{"compound": "H/Si(110) (1 H on each first-layer Si)", "system": "reaction Si-H* + SiCl4 → Si-SiCl3* + HCl, 1.25 nm² supercell", "method": "r²SCAN+rVV10", "length of the new Si-Si bond in the product [Å]": 2.36}